Relaxed structures from a DFT study of the aqueous cleavage of the Si-N bond of Si(NHSiH3)(OH)2-NHSiH3 (a cluster model of silicon nitride) by H2PO4⁻; 3 further explicit waters

They can include metastable forms and fragments. Learned potentials proposed many of the starting structures.

The reactants' complex (18 H, 2 N, 9 O, 1 P and 3 Si atoms, charge -1, singlet), relaxed in B3LYP-D4 in a continuum of water:
33
pbc="F F F"
O -0.253 -0.237 3.047
Si -0.735 0.575 1.715
O -1.61 -0.294 0.643
N -1.806 1.825 2.181
Si -3.34 2.236 1.49
N 0.716 1.139 0.912
Si 0.689 2.381 -0.322
O -0.286 -1.881 -1.011
P 1.152 -2.263 -0.716
O 1.993 -0.922 -0.466
O 1.853 -2.869 -2.005
O 1.359 -3.235 0.411
O -0.782 -0.374 -3.192
O 1.566 -1.355 -4.149
O 1.647 -2.114 2.841
H -0.643 -0.889 -2.354
H -1.13 -0.91 0.021
H -1.497 2.43 2.942
H -4.361 1.175 1.689
H -3.242 2.483 0.029
H -3.81 3.476 2.156
H 1.494 1.26 1.568
H 1.977 2.366 -1.055
H -0.423 2.068 -1.249
H 0.479 3.742 0.235
H 1.509 -2.809 3.502
H 1.776 -2.295 -2.832
H -0.777 0.556 -2.919
H 1.502 -0.217 0.05
H 2.248 -0.668 -4.194
H 0.731 -0.881 -3.897
H 1.546 -2.566 1.959
H 0.459 -0.932 2.969

The products' complex (18 H, 2 N, 9 O, 1 P and 3 Si atoms, charge -1, singlet), relaxed in B3LYP-D4 in a continuum of water:
33
pbc="F F F"
O 2.846 -0.126 0.944
Si 1.217 -0.16 1.012
O 0.636 -1.676 0.891
N 0.753 0.524 2.503
Si -0.434 0.063 3.674
N -2.87 1.476 -0.989
Si -2.713 1.307 0.752
O 0.61 0.749 -0.238
P 0.622 0.893 -1.832
O -0.483 2 -2.081
O 1.943 1.435 -2.294
O 0.194 -0.432 -2.428
O 3.869 -0.369 -1.541
O 2.069 -2.422 -2.183
O -1.242 -2.146 -0.964
H 3.285 -0.231 0.055
H -0.11 -1.869 0.261
H 1.244 1.392 2.729
H -0.835 -1.342 3.44
H 0.131 0.204 5.041
H -1.657 0.911 3.621
H -1.404 1.777 -1.686
H -1.843 2.4 1.237
H -4.016 1.383 1.463
H -2.107 -0.017 1.004
H 1.862 -2.828 -1.327
H 3.293 0.35 -1.899
H 3.383 -1.185 -1.805
H -3.247 0.651 -1.463
H 1.367 -1.734 -2.302
H -3.428 2.279 -1.291
H -0.83 -1.479 -1.577
H -2.107 -1.781 -0.727

An intermediate (18 H, 2 N, 9 O, 1 P and 3 Si atoms, charge -1, singlet), relaxed in B3LYP-D4 in a continuum of water:
33
pbc="F F F"
O 1.6 0.126 -0.265
Si 0.121 0.86 -0.511
O -0.151 2.312 0.257
N -0.938 0.338 -1.777
Si -2.303 -0.705 -1.61
N 1.141 2.009 -1.877
Si 2.183 3.288 -1.166
O 1.006 -1.37 1.936
P -0.451 -0.938 1.972
O -1.404 -2.218 1.911
O -0.77 -0.131 0.661
O -0.876 -0.157 3.189
O -0.682 -4.16 0.241
O -1.559 2.349 2.619
O 1.925 -3.475 0.552
H 1.587 -0.486 0.505
H -0.663 2.296 1.1
H -0.797 0.696 -2.718
H -3.334 -0.213 -0.66
H -2.938 -0.772 -2.956
H -1.961 -2.096 -1.224
H 1.689 1.376 -2.469
H 3.274 3.559 -2.134
H 2.767 2.825 0.105
H 1.365 4.504 -0.997
H -1.139 -2.926 1.252
H 0.462 2.45 -2.508
H -0.989 -3.91 -0.644
H 0.297 -3.995 0.232
H -1.317 1.424 2.904
H -1.118 2.934 3.253
H 2.345 -3.114 -0.243
H 1.625 -2.679 1.069

An intermediate (18 H, 2 N, 9 O, 1 P and 3 Si atoms, charge -1, singlet), relaxed in B3LYP-D4 in a continuum of water:
33
pbc="F F F"
O -0.264 -1.452 -0.125
Si 0.226 -0.03 -0.86
O 1.432 0.818 -0.082
N 1.76 -1.127 -1.643
Si 3.165 -1.438 -0.562
N -0.301 0.351 -2.461
Si -1.597 1.422 -2.865
O -2.366 1.048 1.985
P -1.406 1.773 1.084
O -0.094 2.224 1.691
O -2.225 3.06 0.549
O -1.114 0.942 -0.211
O -2.752 -1.434 1.014
O 0.503 -2.024 2.493
O 0.95 0.523 3.621
H -1.186 -1.44 0.236
H 1.084 1.441 0.597
H 1.363 -2.008 -1.989
H 2.694 -1.717 0.804
H 3.866 -2.632 -1.095
H 4.062 -0.27 -0.629
H 0.172 -0.065 -3.26
H -1.627 1.483 -4.353
H -2.938 0.964 -2.419
H -1.402 2.81 -2.374
H 2.103 -0.644 -2.482
H -1.726 3.602 -0.085
H -2.756 -2.062 1.753
H -2.674 -0.537 1.436
H 1.339 -2.513 2.505
H 0.333 -1.845 1.539
H 0.803 -0.368 3.234
H 0.574 1.142 2.954
